First-principles data

formula; symmetry; case; functional; remark; result
amorphous indium gallium oxide with an atomic In:Ga ratio of 2:1; -; "O atom (bonded to 2 In and 1 Ga; 2.86 Å from the defect) at interstitial H (charge -1; as H on metal; nearest metals Ga at 1.6 Å, In at 2.1 Å, Ga at 3.0 Å, Ga at 3.1 Å and Ga at 3.4 Å)"; r2SCAN; "not checked against measurements; a learned potential made the glass; usually not the lowest form at this charge; without the cell's charged background, about 0.2 eV higher per unit of positive charge; with the core hole its sign may differ"; "initial-state O 1s binding-energy shift (relative to its element's mean in the defect-free film) -0.53 eV; initial-state O 1s binding-energy shift (relative to the same atom without the defect) 0.03 eV"
zircon-type hafnium orthosilicate; -; substitutional fluorine impurity at the oxygen site complexed with an oxygen vacancy (FO–VO), charge 0, spin 1/2, about Cs symmetry, nucleus: O with 1 Si at 1.63 Å and 2 Hf at 2.13 to 2.24 Å, 2.97 Å from the atom with the most spin; DD-PBE0 on HSE06 geometries; "this charge is never the stable one; the sign means little, as η is near 1"; quadrupole coupling eQVzz/h of ¹⁷O -2.91 MHz
the reaction Al(CH3CH(CH2)CH3)2(Cp)* → Al(CH3CH(CH2)CH3)2* + (Cp)* on Al-terminated NiAl(100); -; -; rev-vdW-DF2; "the barrier may be far too high, as the path may not begin at the reactant's lowest pose; the path may not begin at the reactant's pose"; "Al-C distance in the transition state (breaking bond) 2.05 Å; magnitude of the transition state's imaginary frequency (rigid slab) 55 cm-1; net Bader charge on the adsorbate in the transition state -2.33 e; zero-point correction to the forward barrier -0.08 eV"
amorphous oxide with a metal composition of In:Ga:Zn = 5:1:6; -; O atom (bonded to 3 In and 1 Ga at 1.90 to 2.29 Å), defect-free, quenched sample 6; LAK on r2SCAN geometries; "such values missed their lab check; a learned potential made the glass"; quadrupole coupling C_Q of ¹⁷O -1.95 MHz
single-silanol-terminated (101) surface of α-cristobalite SiO2 with a hydroxyl density of 4.9 nm⁻²; -; "etch step (*O)HfF3 + H2O(g) → *OH + HfF3(OH)(g) (H2O breaking the last Hf-O back bond; once the site has reacted with 2 HF; Hf in place of the reacting Si atom; the site also has a dative bond to *OH), 1.63 nm² cell"; r2SCAN+rVV10; "the reference surface relaxed to a lower form; the saddle covers only part of the step; so low a frequency is only rough"; lower bound on the transition state's imaginary frequency 151 cm-1
bare β-Si3N4(0001); -; N atom (bonded to N, and to N and Si of the surface) of intact adsorbed N2O, coverage 0.67 per nm²; HSE06 ΔSCF on r2SCAN+rVV10 geometries; "not checked against measurements; the surface is metastable, as it has a lower form; less sure, as electrons probably drifted into a level that the hole pulls down"; core-level N 1s binding-energy shift (relative to N bonded to N in gaseous N2O) -1.12 eV
bare (100)-oriented TiC surface; -; ordered monolayer of the amine C4H11N (R-NH2 → RNH2*, R = butyl); BEEF-vdW on rev-vdW-DF2 geometries; this kind of calculation missed its lab check; packing density with the lowest energy per molecule (out of 3.57, 4.29 and 5.36) 3.57 molecules/nm²
Mg-Zr co-doped h-BN-like AlN (16.7% Mg, 16.7% Zr of cation sites), constrained to be planar; -; clamped to the wurtzite phase's (0001) plane at +3% biaxial strain, one quasi-random Al32Mg8Zr8N48 cell; HSE06 on r2SCAN+rVV10 geometries; not checked against measurements; "highest filled level relative to the wurtzite film's (aligned at the anions) 0.57 eV; lowest empty level relative to the wurtzite film's (aligned at the anions) -0.51 eV"
an extra Co atom in amorphous Al3O3N; -; charge 0, mean over cells; PBEsol on r2SCAN geometries; "not checked against measurements; a learned potential made the glass; a lower path may be missing; charge or spin leaves the guest in some cells"; barrier to migrate 10 Å from its lowest site 2.01 eV
excess helium atom in a-Ru50Ta50; -; in one cell, at the most stable site, with nearby atoms Ta 1.98, Ta 2.13, Ta 2.56 Å away, without zero-point energy; r2SCAN; "not checked against measurements; a learned potential made the glass"; solution energy at the most stable site (per atom, from He gas) 2.40 eV
N replacing one Si atom near the interface of the HfO2/Si(001) stack after H addition; -; 2.1 Å into the Si from interface 1, the upper (001) face of Si against HfO2; HISS; "one site in one model; one charge is only metastable; includes a wider rearrangement of the stack; its depth differs with its charge; the same calculation in HSE06 missed its lab check"; transition level above valence band of Si (+1/0) -0.20 eV
single Mo-for-Ti substitution 5.1 Å under the mixed Si–Ti termination of Ti5Si3(0001); -; -; r2SCAN+rVV10 on rescaled rev-vdW-DF2 geometries; "the same calculation in rev-vdW-DF2 missed its lab check on pure metals; the slab may have a lower magnetic state"; substitution energy (Mo taken from solid Mo, Ti returned to solid Ti) 0.82 eV
HfF2* dissociation to HfF* + F* on the HfN(100) surface exposing both Hf and N; -; -; optB88-vdW//rev-vdW-DF2; this method puts whole depositions too far uphill; reaction energy (each species adsorbed separately) 0.97 eV
gaseous HfF(NMe2)2; -; name: bis(dimethylamido)fluorohafnium; G0W0@ωB97X-D3(BJ)//ωB97X-D3(BJ); not checked against measurements; "binding energy of occupied level 13 (counted from the highest, with levels of like energy grouped) 15.3 eV; binding energy of occupied level 14 (counted from the highest, with levels of like energy grouped) 15.5 eV; binding energy of occupied level 15 (counted from the highest, with levels of like energy grouped) 15.6 eV; binding energy of occupied level 16 (counted from the highest, with levels of like energy grouped) 16.2 eV; binding energy of occupied level 17 (counted from the highest, with levels of like energy grouped) 20.1 eV; binding energy of occupied level 18 (counted from the highest, with levels of like energy grouped) 23.0 eV"
NbB2; P6/mmm; K migration by the vacancy mechanism, on Nb's site, paired with a vacancy of Nb; RPBE on r2SCAN geometries; "not checked against measurements; activation energies built on it missed their lab check"; "migration barrier (within the (001) plane) 5.98 eV; upper bound on the migration barrier (in all three dimensions) 8.39 eV; top of the highest hop in which the guest moves (above the lowest guest-vacancy pair) 3.01 eV"
cyclo[CH2CH2CH2CH2CH2CH]* → cyclo[CH2CH2CH2CH2CHCH]* + H* on Ir(100); -; -; rev-vdW-DF2; -; "C-H distance in the transition state (breaking bond) 1.48 Å; magnitude of the transition state's imaginary frequency (rigid slab) 789 cm-1; net Bader charge on the adsorbate in the transition state 0.05 e; zero-point correction to the forward barrier -0.11 eV"
hydroxyl-covered (0001) face of alpha-Al2O3 bearing 15.3 bridged OH groups per square nanometre; -; "O atom (in a molecule with no bond to the surface; bonded to H and C; accepting 2 H bonds from O, donating an H bond to O) of intact adsorbed BuOH, coverage 0.73 per nm²"; r2SCAN on r2SCAN+rVV10 geometries; -; "Bader charge of O (ground state) -1.24 e; Bader charge of O (with the core hole, counting its charge) -0.74 e; adsorbate's gain of Bader electrons with the core hole (which overstates the charge transfer) 0.12"
gaseous HMe-amd; -; name: N,N'-dimethylacetamidine; binary-encounter-Bethe (BEB) theory on G0W0 levels//ωB97X-D3(BJ); not checked against measurements; "electron-impact ionization rate coefficient (Maxwellian electrons, kT = 2 eV) 5.2e-16 m³/s; electron-impact ionization rate coefficient (Maxwellian electrons, kT = 3 eV) 3.6e-15 m³/s; electron-impact ionization rate coefficient (Maxwellian electrons, kT = 5 eV) 2.2e-14 m³/s; electron-impact ionization rate coefficient (Maxwellian electrons, kT = 10 eV) 1.1e-13 m³/s"
heavily doped AlAs (F-43m) with 3.12% substitution of Al by C ([C] = 6.8×10²⁰ cm⁻³); -; periodic array of neutral dopants, at the undoped r2SCAN lattice, no spin-orbit coupling; TASK on r2SCAN geometries; not checked against measurements; "share of the conduction band edge on C 6.5 %; spin splitting of the conduction band edge (minority minus majority) 0.062 eV"
amorphous indium gallium oxide with an atomic In:Ga ratio of 1:5; -; "O atom (neighbours Ga at 1.82 Å (which has 4 O), Ga at 1.97 Å (4 O), In at 2.10 Å (5 O); 2.28 Å from the defect) at an O vacancy (charge +2; the missing O was bonded to 1 In and 2 Ga; nearest metals Ga at 2.2 Å, In at 2.3 Å, Ga at 2.7 Å, Ga at 2.9 Å and Ga at 3.3 Å), 1 eV broadening, energy scale calibrated to ZnO's measured peak"; r2SCAN with half a core hole; "not checked against measurements; a learned potential made the glass"; "peak cross-section of the O K-edge absorption (1st of 2 peaks) 1.08 Mb; peak cross-section of the O K-edge absorption (2nd of 2 peaks) 1.08 Mb"
monoclinic zirconium oxide; -; substitutional magnesium impurity at the zirconium site complexed with a substitutional nitrogen impurity at the oxygen site (MgZr–NO), charge +3, on the O site with 3 Zr at 2.05 to 2.16 Å; r2SCAN; such values missed their lab check; "initial-state O 1s binding-energy shift from the perfect crystal (one atom 3.0 Å from the defect's centre) 0.75 eV; initial-state O 1s binding-energy shift from the perfect crystal (one atom 3.2 Å from the defect's centre) 0.84 eV; initial-state O 1s binding-energy shift from the perfect crystal (one atom 3.8 Å from the defect's centre, the lower in value of 2 sorts there) 0.42 eV; initial-state O 1s binding-energy shift from the perfect crystal (one atom 3.8 Å from the defect's centre, the higher in value of 2 sorts there) 0.95 eV; initial-state O 1s binding-energy shift from the perfect crystal (one atom 3.9 Å from the defect's centre) 0.51 eV; initial-state O 1s binding-energy shift from the perfect crystal (one atom 4.0 Å from the defect's centre) 0.63 eV"
cubic yttrium(III) oxide; Ia-3; substitutional nitrogen impurity at the oxygen site complexed with an yttrium vacancy (NO–VY), charge -3, spin 1/2, on the Y site with 6 O at a mean 2.28 Å, about C1 symmetry, nucleus: Y with 1 N at 2.22 Å and 5 O at 2.27 to 2.36 Å, 2.22 Å from the atom with the most spin; HSE06; -; "net spin on the atom (in its Voronoi cell) 0.008 electrons; net s spin on the atom (in its PAW sphere) -0.001 electrons; net p spin on the atom (in its PAW sphere) 0.002 electrons; net d spin on the atom (in its PAW sphere) 0.005 electrons; net f spin on the atom (in its PAW sphere) 0.004 electrons"
4H-SiC; P63mc; Cl on C's site next to Mg on Si's site, 4H polytype, charge 0, spin 1/2, on the hexagonal site of C and the quasi-cubic site of Si, about C1 symmetry, nucleus: Si with 4 C at 1.88 to 1.89 Å and 1 Si at 2.61 Å, 2.61 Å from the atom with the most spin; DD-PBE0 on HSE06 geometries; the isotropic part lacks core polarization; "isotropic ²⁹Si hyperfine coupling a -30.7 MHz; axial ²⁹Si hyperfine coupling b (A∥ = a + 2b) -1.41 MHz"
trimethylgallium (TMG) on pristine IrO2(110); -; coverage 0.83 per nm², reacted: split into GaC2H6 (on Ir and O) and CH3 (on Ir), 1 Ga-C bond opened; r2SCAN+rVV10; "this method missed its lab check; the thin slab distorts; other products may be lower"; reactive adsorption energy from the gas (negative if exothermic) -4.30 eV